Simulation summary

1. SnSb2Se2Te2, sheet, two layers, turned 180°, Te over Sn: PBE+D3(BJ) adhesion energy between the two layers 0.427 J m⁻²
2. titanium aluminum indium nitride Ti4AlInN2 (space group P-6m2, No. 187), periodic 1/1 multilayer: PBEsol N(E) within ~0.4 eV of EF 0.473 states/eV per atom
3. WSSe, nanosheet, bilayer, 0° twist, Se atop S: HSE06@PBE calculated Eg 1.66 eV
4. Ga2SeS, nanosheet, bilayer, 180° twist, S above a hollow site: LDA (remark: doubtful) ionisation energy 5.44 eV
5. lithium copper mercury antimonide Li2CuHgSb2 (space group P3m1, No. 156), periodic 3/3 multilayer: PBEsol calculated density 7.071 g/cm^3, average nearest-neighbor distance ⟨dNN⟩ 2.725 angstrom, lattice parameter a 4.411 angstrom, lattice parameter c 21.80 angstrom, mean bond length at the Hg site for 7-fold coordination 2.824 angstrom, mean bond length at the Cu site for 7-fold coordination 2.680 angstrom
6. GaSe, sheet, two layers, turned 180°, Se over Se: r²SCAN calculated minimum direct band gap 2.217 eV
7. SiC (space group P-6m2): LAK (remark: doubtful) hole effective mass (harmonic mean over directions) 0.774 mₑ; vs experimental value: SiC (α, hexagonal, P63mc): hole mass = 1 m_e
8. NiAgCu2 (space group P4/mmm): SevenNet-0 (machine-learned potential) ΔHf 0.15 eV atom⁻¹
9. Zn2SeTe (space group Pmn21, No. 31): SevenNet-l3i5 (machine-learned potential) volume per atom 26.6 Å^3/atom
10. ZrS2, sheet, two layers, turned 180°, S over a deeper S: PBE+D3(BJ) ionisation energy 6.34 eV
11. HfTiC2 (space group C2/m): LDA N(E) within ~0.4 eV of EF 0.167 states/eV per atom
12. tantalum sulfide TaS2, nanosheet: optB86b-vdW N(E) within ~0.2 eV of EF 0.752 states/eV per atom
13. TaNbSi2C4 (space group P3m1, No. 156), periodic 1/1 multilayer: PBE N(E) within ~0.4 eV of EF 0.365 states/eV per atom
14. HfTiCN (space group Pm, No. 6), periodic 2/2 multilayer: LDA calculated Eg 0.00 eV
15. intermetallic ZrTiTa2W2 (space group Pmna, No. 53), periodic 2/2 multilayer: PBE (remark: doubtful: it includes the strain energy of another functional's geometry) ΔHf 0.17 eV atom⁻¹
16. Ga2TeSe, nanosheet: r2SCAN+rVV10 (remark: doubtful) ionisation energy 5.71 eV